Simulation summary

crystal  case  functional  remark  result
wurtzite GaN with Lu on 33.3% of the cation sites  (0001) film at +3% biaxial strain, one quasi-random Ga32Lu16N48 cell, single domain  r2SCAN+rVV10  not checked against measurements  piezoelectric coefficient e33 2.52 C/m²; piezoelectric coefficient e31 -0.48 C/m²; piezoelectric coefficient e15 -0.12 C/m²; effective piezoelectric stress coefficient e31,f of a clamped film -1.93 C/m²
MoO2Cl2* + Al* → MoO2Cl* + AlCl* on Mo(111)  -  r2SCAN+rVV10//rev-vdW-DF2  the same calculation in rev-vdW-DF2 missed its lab check  transition-state energy relative to the separately adsorbed reactants 0.65 eV
amorphous InGaZnO4  Ga atom (bonded to 4 O; 3.61 Å from the defect) at interstitial H (charge -1; as a hydroxyl; nearest metals Ga at 2.5 Å, In at 2.7 Å, In at 2.9 Å, In at 2.9 Å and Zn at 3.0 Å)  r2SCAN meta-GGA  such values missed their lab check; a learned potential made the glass; it may ionize in a larger cell; metals trap two of the electrons, and in HSE06 such forms are almost never as stable as charge +1; includes a lasting rearrangement of the glass  quadrupole interaction constant C_Q of the ⁷¹Ga nucleus 25.5 MHz; electric-field-gradient (EFG) asymmetry η 0.80
the gas-phase reaction [Al(iPr)3]2 → 2 Al(iPr)3  -  a collision-limit estimate on ωB97M(2)//PBE0-D3(BJ)  not checked against measurements; at the collision or kT/h limit  common logarithm of an upper bound on the high-pressure-limit rate constant in s⁻¹ at 200 °C 13.0